Calculated properties

According to RPBE on r²SCAN geometries, dissolved Na in ScAl (Pm-3m) (rich limits set by the pure elements or spontaneous vacancies, ignoring other compounds) (remark: the same calculation in r2SCAN missed its lab check; this route is in doubt) has an equilibrium activation energy for diffusion by the Sc vacancy mechanism, relative to its most stable site (Sc-rich limit) of 3.09 eV, a Sc-rich equilibrium activation enthalpy of diffusion via V_Al, with its most stable site as the zero of energy of 2.93 eV, an Al-rich equilibrium activation enthalpy of diffusion via V_Sc, with its most stable site as the zero of energy of 1.65 eV and an equilibrium activation energy for diffusion by the Al vacancy mechanism, relative to its most stable site (Al-rich limit) of 4.94 eV.